First-principles data

NaMnCl3 in R-3 / r2SCAN+U / rigidity modulus: 13 GPa / E: 35 GPa
CaMg₅Sb₄ in P-3m1 / r2SCAN+rVV10 / rigidity modulus: 24 GPa / E: 60 GPa